Crystal & Space group & Functional & Result \\
\hline
monoclinic silver arsenide (Ag$_{2}$As$_{3}$) & #12 & r2SCAN & per-atom electron population of the occupied Ag(4d) states 9.8; centre of gravity of the occupied Ag 4d states with respect to the top of the valence band -4.20 eV; per-atom electron population of the occupied As(4s) states 1.7; centre of gravity of the occupied As 4s states with respect to the top of the valence band -11.05 eV; per-atom electron population of the occupied As(4p) states 3.5; centre of gravity of the occupied As 4p states with respect to the top of the valence band -3.37 eV \\
orthorhombic NbNa$_{3}$OF$_{6}$ & #19 & r2SCAN & mean atomic volume 12 Å³ per atom \\
tetragonal YB$_{2}$C$_{2}$ & #140 & r2SCAN & mean Bader effective charge Q$_{B}$ of Y 1.86 e; mean Bader effective charge Q$_{B}$ of B 1.72 e; mean Bader effective charge Q$_{B}$ of C -2.65 e \\
orthorhombic cobalt manganese oxide (CoMn$_{2}$O$_{6}$) & #64 & r2SCAN+U+rVV10 & heat of formation -1.4 eV per atom \\